Simulation summary

r2SCAN+D4 gives a (011)-oriented PtC8S4F12 surface (P21/c, monoclinic) an ionisation energy of 7.0 eV.

DFT-r2SCAN predicts that a (0001)-oriented Bi2SnSe4 surface (R-3m, rhombohedral) has an ionisation energy of 5.8 eV.

DFT-r2SCAN predicts that the (101) face of lithium cyanamide (Li2CN2) (I4/mmm, tetragonal) has an ionisation energy of 4.7 eV.

r2SCAN+rVV10 predicts that a (001)-oriented AgBi2F12 surface (P-1, triclinic) has an ionisation energy of 9.8 eV.

DFT-r2SCAN gives a (010)-oriented Mg2ZnS3 surface (Cc, monoclinic) an ionisation energy of 6.7 eV.

r2SCAN+rVV10 gives a (11-20)-oriented HgZnSe2 surface (R3m, rhombohedral) an ionisation energy of 5.6 eV.

DFT-r2SCAN gives a (110)-oriented chalcopyrite-type zinc germanium phosphide surface an ionisation energy of 5.5 eV.

DFT-r2SCAN predicts that a (121)-oriented perovskite lanthanum indate surface has an ionisation energy of 6.0 eV.

DFT-r2SCAN predicts that the (001) surface of CsCaPO4 (P21/m) has an ionisation energy of 4.2 eV.

DFT-r2SCAN gives a (11-20)-oriented Mg4HgS5 surface (R3m, rhombohedral) an ionisation energy of 6.0 eV.

DFT-r2SCAN predicts that a (210)-oriented LiCaP surface (Pnma, orthorhombic) has an ionisation energy of 4.3 eV.

DFT-r2SCAN predicts that a (10-14)-oriented BaSrO2 surface (R-3m, rhombohedral) has an ionisation energy of 3.5 eV.

DFT-r2SCAN predicts that a (110)-oriented half-Heusler lithium zinc arsenide surface (F-43m, cubic) has an ionisation energy of 4.1 eV.

r2SCAN+rVV10 gives the (001) surface of Hg3BeTe4 (I-42m) an ionisation energy of 5.1 eV.

DFT-r2SCAN predicts that a (10-1)-oriented Sr2SiS4 surface (P21/m, monoclinic) has an ionisation energy of 4.7 eV.

DFT-r2SCAN predicts that a (103)-oriented La2TiN3 surface (Immm, orthorhombic) has an ionisation energy of 2.9 eV.

DFT-r2SCAN gives a (100)-oriented BeCdGe2P4 surface (I-4, tetragonal) an ionisation energy of 5.2 eV.

DFT-r2SCAN predicts that the (112) face of scandium zirconate (Sc4Zr3O12) (P-1, triclinic) has an ionisation energy of 6.7 eV.

r2SCAN+rVV10 predicts that the (111) surface of MgSO4·H2O (C2/c) has an ionisation energy of 7.2 eV.

DFT-r2SCAN gives the (0001) surface of layered LiRhO2 (R-3m) an ionisation energy of 2.8 eV.

DFT-r2SCAN gives the (10-10) surface of Ba3NiSb2O9 (P63/mmc) an ionisation energy of 4.5 eV.

DFT-r2SCAN gives a (112)-oriented In2GeSe surface (P-4m2, tetragonal) an ionisation energy of 5.0 eV.

DFT-r2SCAN predicts that the (001) face of potassium gallium hydride (KGaH4) (Pnma, orthorhombic) has an ionisation energy of 6.6 eV.

DFT-r2SCAN predicts that a (121)-oriented gadolinium aluminate perovskite surface has an ionisation energy of 6.6 eV.